Simulation summary

| crystal | symmetry | case | method | remark | electron affinity [eV] |
|---|---|---|---|---|---|
| SbSeCl | - | Se-site S (S(Se)) in a sheet, substitution level 1/10 | DFT-PBEsol | - | 4.79 |
| Pd2La2O5 | P4_2/m | (110) slab, d_slab = 9.4 Å | DFT (r2SCAN) | - | 2.25 |
| SnGe4C | I-4m2 | (100) slab, 3.8 Å thick hydrogen-passivated film | DFT-PBEsol | - | 3.93 |
| Sn3MgO4 | I4mm | freestanding sheet, 1-layer | DFT (r2SCAN) | doubtful | 2.25 |